First-principles data

When NiAs-type vanadium phosphide (NSP calculation) is calculated with DFT (r2SCAN), the D_calc is 5.12 g/cm³, the cohesive energy per atom is 4.92 eV per atom and the D(EF) is 0.606 per eV per atom. In experiments on VP (hexagonal, P63/mmc), the density is 5 g/cm³ (theoretical density).
When rhombohedral BiLiTe2 in R-3m is calculated with DFT (r2SCAN), the D_calc is 6.53 g/cm³ and the cohesive energy per atom is 2.70 eV per atom.
We ran DFT (r2SCAN) on monoclinic NaRbTe5 in Cm and found that its D_calc is 4.59 g/cm³, its energy relative to competing phases is 49 meV per atom and its cohesive energy per atom is 2.42 eV per atom.
When delta-molybdenum monocarbide is calculated with DFT (r2SCAN), the D_calc is 8.65 g/cm³, the energy relative to competing phases is 318 meV per atom, the cohesive energy per atom is 6.46 eV per atom and the D(EF) is 0.58 per eV per atom. In experiments on it, the density is 9.15 g/cm³ (fcc).
We ran r2SCAN+rVV10 on CdAlCl4 in P-1 and found that its D_calc is 2.92 g/cm³, its energy relative to competing phases is 12 meV per atom and its cohesive energy per atom is 3.30 eV per atom.
When monoclinic NiFe15P64 in C2 is calculated with DFT (r2SCAN), the D_calc is 4.22 g/cm³, the energy relative to competing phases is 39 meV per atom and the cohesive energy per atom is 3.95 eV per atom.
We ran vdW-DF3-opt2 on LiBiO2 in P4/nmm and found that its D_calc is 7.39 g/cm³ and its energy relative to competing phases is 40 meV per atom.
We ran DFT (r2SCAN) on monoclinic Co3Mg2O8 in C2/m and found that its D_calc is 4.69 g/cm³, its energy relative to competing phases is 25 meV per atom and its cohesive energy per atom is 4.79 eV per atom.
When tetragonal Ga2GeSe in I-42d is calculated with r2SCAN+rVV10, the D_calc is 5.15 g/cm³, the energy relative to competing phases is -2 meV per atom and the cohesive energy per atom is 3.54 eV per atom.
When CoNbTe5 in Cmcm is calculated with r2SCAN+rVV10, the D_calc is 7.21 g/cm³, the energy relative to competing phases is 29 meV per atom, the cohesive energy per atom is 3.78 eV per atom and the D(EF) is 0.41 per eV per atom.
When cubic In3Ag3Mg in Ia-3d is calculated with DFT (r2SCAN), the D_calc is 7.76 g/cm³, the energy relative to competing phases is 58 meV per atom, the cohesive energy per atom is 2.56 eV per atom and the D(EF) is 0.36 per eV per atom.
When NaDyW2O8 in P2/c is calculated with hybrid DFT (HSE06), the D_calc is 7.53 g/cm³ and the energy relative to competing phases is -10 meV per atom.
When rhombohedral AlGeO2 in R-3m is calculated with DFT (r2SCAN), the D_calc is 5.04 g/cm³, the energy relative to competing phases is 173 meV per atom, the cohesive energy per atom is 5.53 eV per atom and the D(EF) is 0.09 per eV per atom.
When Sr7W4O19 in C2/m is calculated with DFT (r2SCAN), the D_calc is 6.91 g/cm³, the energy relative to competing phases is -8 meV per atom and the cohesive energy per atom is 6.22 eV per atom.
We ran DFT (r2SCAN) on tetragonal Fe4LaRbAs4 in P4/mmm and found that its D_calc is 5.95 g/cm³, its energy relative to competing phases is 28 meV per atom, its cohesive energy per atom is 4.04 eV per atom and its D(EF) is 0.29 per eV per atom.
When Ca23ZnSn4O32 in Cmmm is calculated with DFT-PBEsol, the D_calc is 3.89 g/cm³ and the energy relative to competing phases is 26 meV per atom.
We ran DFT (r2SCAN) on Ho6Ni2Ga in Immm and found that its D_calc is 9.11 g/cm³, its energy relative to competing phases is 2 meV per atom and its D(EF) is 0.81 per eV per atom.
We ran DFT (r2SCAN) on orthorhombic RhCa5 in Pnma and found that its D_calc is 2.44 g/cm³, its energy relative to competing phases is -12 meV per atom, its cohesive energy per atom is 2.86 eV per atom and its D(EF) is 0.65 per eV per atom.
We ran DFT (r2SCAN) on tetragonal WHf3Sr24O32 in P4/mmm and found that its D_calc is 5.34 g/cm³, its energy relative to competing phases is 54 meV per atom and its cohesive energy per atom is 5.76 eV per atom.
We ran DFT (r2SCAN) on tetragonal Ir4Mn in I4/m and found that its D_calc is 19.52 g/cm³, its energy relative to competing phases is 7 meV per atom, its cohesive energy per atom is 6.52 eV per atom and its D(EF) is 0.77 per eV per atom.
We ran r2SCAN+U on monoclinic Ni4Li3SbO8 in C2/m and found that its D_calc is 5.60 g/cm³ and its energy relative to competing phases is 38 meV per atom.
We ran r2SCAN+rVV10 on rhombohedral Pt3Ca2O8 in R-3m and found that its D_calc is 7.75 g/cm³, its energy relative to competing phases is 7 meV per atom and its cohesive energy per atom is 5.08 eV per atom.
When brannerite-type zinc metavanadate in C2/m is calculated with r2SCAN+U, the D_calc is 4.38 g/cm³ and the energy relative to competing phases is 5 meV per atom. Experimentally, ZnV2O6 (C2) has a density of 4.38 g/cm³ (single crystal, X-ray density).
We ran DFT (r2SCAN) on SrAl2SiO3N2 in P212121 and found that its D_calc is 3.57 g/cm³, its energy relative to competing phases is 175 meV per atom and its cohesive energy per atom is 5.91 eV per atom. Experimentally, it has a density of 3.701 g/cm³ (orthorhombic, calculated from lattice parameters).